crystal; space group; case; method; remark; result
intermetallic W4Mo3; I4/mmm, no. 139; -1% uniaxial strain along [110]; PBEsol+DMFT; -; "max. long-lived d moment (PM state) 0.054 Bohr magnetons; largest instantaneous d-electron local moment 1.731 Bohr magnetons; mass enhancement factor 1.044"
CsNaO2 (cesium sodium oxide); C2/c, no. 15; -; DFT-LDA; -; computed bandgap 1.76 eV
YNiSb; F-43m; -; GGA-PBEsol; -; K_0 102 GPa
CaV2O6; C2/m; +1.2% biaxial strain in the (001) plane; r²SCAN; -; "distance from V to its farthest first-shell neighbor 1.970 Å; out-of-plane strain ε_⊥ for the (001) orientation -0.960 %"
intermetallic VPd3; P63/mmc, no. 194; -; HISS; -; computed bandgap 0.00 eV
CaCuAs; P-6m2; -; DFT-LDA; -; "C13 28.76 GPa; C33 114.4 GPa; C44 34.94 GPa; ν_VRH 0.251; aggregate compressional wave velocity V_P 5.202 km s⁻¹; transverse elastic wave velocity in the polycrystal 3.001 km s⁻¹"
Ta4InGa; C2/m; -; DFT-LDA; doubtful: the average over energy may be far from the value at the Fermi level itself, and can even change the other way; density of states N(E) averaged over approximately E_F ± 0.2 eV 0.819 states/eV per atom
C5N4; R3c; +4.5% shear strain between [1-100] and [11-20]; DD-RSH-CAM; -; computed direct gap E_g,dir 10.26 eV
intermetallic CrPt2Al; P4/mmm, no. 123; -; r²SCAN; -; "density of states N(E) averaged over approximately E_F ± 0.4 eV 0.335 states/eV per atom; VRH shear modulus G 92.54 GPa; aggregate Young's modulus Y (VRH) 240.2 GPa; maximum site-projected spin moment 3.568 Bohr magnetons; ν_VRH 0.298; aggregate compressional wave velocity V_P 4.911 km s⁻¹"
LaTeSe2O; P4/nmm, no. 129; +2.25% biaxial strain in the (001) plane, other dimensions held; HSE; -; computed bandgap 0.00 eV
KBaP (potassium barium phosphide); F-43m, no. 216; -; AFQMC; -; cohesive energy 2.904 eV/atom
InAl5P5Sb; Cm, no. 8; -; r²SCAN; -; formation energy -0.56 eV/atom
Cu4FeAl5; P4/mmm; -; OFR2; -; cell volume per atom 12.5 Å³ per atom
intermetallic Mg3GaSn4; Pmmm, no. 47; -; SCAN; -; density of states N(E) averaged over approximately E_F ± 0.2 eV 0.413 states/eV per atom
Ag2CdGeTe3Se; Cm, no. 8; -; HISS; -; conduction-band effective mass 0.10 m_0
NiPt6In; P4/mmm; +1% biaxial strain in the (100) plane; MACE-MPA-0 (machine-learned potential); -; cell volume per atom 15.7 Å³ per atom